HfO2 (amorphous, surface OH: 6.7 nm⁻²), band of the bend of OH bonded to Hf (mixed with the Hf-O stretch of OH bonded to Hf; bend of OH bonded to two Hf; one mode per cell) at the reacting site before the step O-H* + SiMe3(NMe2) → O-SiMe3* + HNMe2, supercell cross-section 1.2 nm²; DFT-PBEsol (remark: not checked against measurements; one small patch, and a learned potential made the glass; less sure, as it couples to atoms that were held); infrared intensity (per cell, field normal to the surface): 13 km/mol
bare β-Si3N4(0001), band of the N-C stretch of CH2 bonded to C and N (mixed with the N-C stretch of CH3 bonded to N; the highest in wavenumber of 4 such; one mode per cell) at the reacting site after the step Hf(NEtMe)4 → Hf(NEtMe)3* + NEtMe*, 1.5 nm² cell; DFT-PBEsol (remark: not checked against measurements; the product may have lower forms); infrared intensity (per cell, field normal to the surface): 0.8 km/mol
uncovered (110) face of molybdenum, band of the bend of CH bonded to two C and N (the higher in wavenumber of 2 such; 2 modes per cell) at the reacting site after the step SiH3(NiPr2) → SiH3* + NiPr2*, supercell cross-section 1.1 nm²; DFT-PBEsol (remark: not checked against measurements; the product may have lower forms); infrared intensity (per cell, field normal to the surface): 5.8 km/mol
bare Al(111), band of the C-O stretch of CO bonded to Al (mixed with the C-O stretch of CO bonded to Mo; one mode per cell) at the reacting site after the step Mo(CO)6 → Mo(CO)5* + CO*, 1.1 nm² cell; rev-vdW-DF2 (remark: not checked against measurements; the product may have lower forms); infrared intensity (per cell, field normal to the surface): 3.6 km/mol
SiO2 (amorphous, surface OH: 4.1 nm⁻²), band of the N-C stretch of CH2 bonded to C and N (mixed with the N-C stretch of CH3 bonded to N; one mode per cell) at the reacting site after the step (O)2Hf(NEtMe)2* + H2O → (O)2Hf(NEtMe)(OH)* + HNEtMe (earlier: Hf(NEtMe)4 binds at O-H and loses NEtMe as HNEtMe, then the grafted group loses NEtMe as HNEtMe to another O-H), supercell cross-section 1.5 nm²; DFT-PBEsol (remark: not checked against measurements; one small patch, and a learned potential made the glass; the product may have lower forms); infrared intensity (per cell, field normal to the surface): 0.8 km/mol
O/Ru(0001) at θ = 1/4 ML, hcp hollow sites, (2×2), band of the skeletal bend at N bonded to two C and two Ru (the higher in wavenumber of 2 such; one mode per cell) at the reacting site after the step SiMe3(NMe2) → SiMe3* + NMe2*, supercell cross-section 1.0 nm²; DFT-PBEsol (remark: not checked against measurements; the product may have lower forms); infrared intensity (per cell, field normal to the surface): 0.0 km/mol
InGaZnO4 (amorphous, surface OH: 6.9 nm⁻²), band of the bend of OH bonded to two Zn (mixed with the bend of OH bonded to Ga and In; the lower in wavenumber of 2 such; one mode per cell) at the reacting site before the step O-H* + O-SiH2(NEt2)* → (O)2SiH2* + HNEt2 (earlier: SiH2(NEt2)2 binds at O-H and loses NEt2 as HNEt2), supercell cross-section 1.2 nm²; DFT-PBEsol (remark: not checked against measurements; one small patch, and a learned potential made the glass); infrared intensity (per cell, field normal to the surface): 0.2 km/mol
hydroxylated α-Al2O3(0001), with 15.3 bridging OH per nm², band of the O-H stretch of OH bonded to two Al (one mode per cell) at the reacting site after the step O-H* + O-Hf(OH)3* → (O)2Hf(OH)2* + H2O (earlier: HfCl4 binds at O-H and loses Cl as HCl, then H2O replaces the grafted group's Cl with OH, releasing HCl (three times)), 1.4 nm² cell; DFT-PBEsol (remark: not checked against measurements; the product may have lower forms); infrared intensity (per cell, field normal to the surface): 7.2 km/mol
fully passivated Si(100)-2×1 with one NH2 on each dimer atom along one side of the row and one H on each along the other, band of the wag of CH2 bonded to C and N (mixed with the umbrella of CH3 bonded to C; 3 modes per cell) at the reacting site after the step N-H* + Hf(NEtMe)4 → N-Hf(NEtMe)3* + HNEtMe, supercell cross-section 1.2 nm²; rev-vdW-DF2 (remark: not checked against measurements; the product may have lower forms); infrared intensity (per cell, field normal to the surface): 1.1 km/mol
hydroxylated hexagonal La2O3(0001) surface with 10.0 OH/nm², band of the O-H stretch of weakly hydrogen-bonded OH bonded to three La (the higher in wavenumber of 2 such; 2 modes per cell) at the reacting site before the step O-H* + MoO2Cl2 → O-MoO2Cl* + HCl, supercell cross-section 1.2 nm²; DFT-PBEsol (remark: not checked against measurements; one of several forms of this termination); infrared intensity (per cell, field normal to the surface): 13 km/mol
uncovered (111) face of iridium, band of the Ir-H stretch of IrH bonded to 9 Ir (one mode per cell) at the reacting site after the step GeH4 → GeH3* + H*, supercell cross-section 1.0 nm²; r2SCAN+rVV10 (remark: not checked against measurements; the product may have lower forms); infrared intensity (per cell, field normal to the surface): 0.6 km/mol
Ge(110) covered with hydrogen except at the reacting site, band of the symmetric P-H stretch of PH2 bonded to Ge (one mode per cell) at the reacting site after the step PH3(g) → PH2* + H* (at two bonded surface atoms (bare Ge and bare Ge)), supercell cross-section 1.4 nm²; r2SCAN+rVV10 (remark: not checked against measurements; the product may have lower forms); infrared intensity (per cell, field normal to the surface): 0.1 km/mol
uncovered (111) face of copper, band of the antisymmetric Si-C stretch of CH3 bonded to Si (mixed with the rock of CH3 bonded to Si; 2 modes per cell) at the reacting site after the step SiMe3(NMe2) → SiMe3* + NMe2*, supercell cross-section 0.9 nm²; DFT-PBEsol (remark: not checked against measurements; the product may have lower forms); infrared intensity (per cell, field normal to the surface): 0.0 km/mol